DFT results

| Compound | Space group | Theory | Result |
|---|---|---|---|
| Ca3Au | Pnma | DFT (r2SCAN) | Fermi-level density of states g(E_F) in the presence of SOC 0.87 per eV per atom |
| C26H18Cl2N2Pd | P-1 | r²SCAN+rVV10 | N-site V_zz 2.96 ×10²¹ V/m²; quadrupole asymmetry parameter for nitrogen 0.99; absolute value of eQV_zz/h at the nitrogen nucleus 1.46 MHz; highest NQR transition frequency for N 1.46 MHz; Cl-site V_zz 19.2 ×10²¹ V/m²; quadrupole asymmetry parameter for chlorine 0.15 |
| La2Ag3AuSn4 | P-4m2 | DFT (r2SCAN) | La-site V_zz 4.12 ×10²¹ V/m²; quadrupole asymmetry parameter for lanthanum 0.20; absolute value of eQV_zz/h at the lanthanum nucleus 20.5 MHz; highest NQR transition frequency for La 4.38 MHz |
| Cs5GeP3 | Pnma | r²SCAN+rVV10 | electron band mass 1.70 mₑ |